H2BiSbS4 (space group Cm) was studied in LDA (remark: doubtful: it includes the strain energy of another functional's geometry), where its energy of mixing from HSbS2 and HBiS2 in the C2/m structure equals 10.86 meV/atom.